First-principles data

formula  space group  case  theory  remark  result
Au2Ni3Sn2  C2/m  -  revPBE  -  density of states N(E) averaged over approximately EF ± 0.2 eV 0.689 states/eV per atom
ReTe4V  P-6m2, #187  at 0.5 GPa  PBEsol  -  density of states N(E) averaged over approximately EF ± 0.2 eV 0.672 states/eV per atom; spin polarization ratio near the Fermi energy -26.31 %; maximum atom-resolved spin moment 0.774 μB
rhombohedral Sb  R-3m  -1.5% biaxial strain in the (0001) plane, other dimensions held  PBEsol  doubtful  density of states N(E) averaged over approximately EF ± 0.2 eV 0.110 states/eV per atom
NiPt5Si3  Amm2, #38  -  r2SCAN  -  density of states N(E) averaged over approximately EF ± 0.2 eV 0.203 states/eV per atom
CeGa2Ni2  I4/mmm, #139  -  WC  -  density of states N(E) averaged over approximately EF ± 0.2 eV 1.551 states/eV per atom; spin polarization ratio near the Fermi energy 25.80 %
BiSbV3  R-3m, #166  +1% biaxial strain in the (0001) plane, other dimensions held  MS2  -  density of states N(E) averaged over approximately EF ± 0.2 eV 0.975 states/eV per atom
Pd2Ge  P63/mmc  at 6 GPa  WC  -  density of states N(E) averaged over approximately EF ± 0.2 eV 0.526 states/eV per atom
Ru3Ta  Pm-3m, #221  +1% uniaxial strain along [110]  PBEsol  -  density of states N(E) averaged over approximately EF ± 0.2 eV 1.105 states/eV per atom; average vF 4.843 10⁵ m/s
ordered In0.5Ga0.25Al0.25Sb  P3m1, #156  -3.6% biaxial strain in the (11-20) plane, other dimensions held  PBE  -  density of states N(E) averaged over approximately EF ± 0.2 eV 0.024 states/eV per atom; mean in-plane stress (negative in compression) -4.196 GPa
Pt2Pd2GeSi3  Pm  -  WC  -  density of states N(E) averaged over approximately EF ± 0.2 eV 0.268 states/eV per atom
AlAsPSb  R3m, #160  -  PBEsol  -  density of states N(E) averaged over approximately EF ± 0.2 eV 0.355 states/eV per atom
N2Te  P63/mmc, #194  on the lattice of WN2  revPBE  -  density of states N(E) averaged over approximately EF ± 0.2 eV 0.315 states/eV per atom